Q: What does r²SCAN ΔSCF give for antisite Ga on the Zn sublattice (Ga_{Zn}) in InGaZnO₄ in P2/m, no. 10 (Ga and Zn ordered in rows, charge +1, atom: Zn with 5 O at 1.95 to 2.42 Å, 3.3 Å from the defect) (remark: such values missed their lab check, which had only other elements)?
A: The Zn 2p core-level binding energy shift from the defect-free crystal is 0.46 eV, the initial-state Zn 2p binding-energy shift with respect to the pristine crystal is 0.47 eV and the final-state contribution to the Zn 2p core-level shift relative to the perfect crystal is -0.01 eV.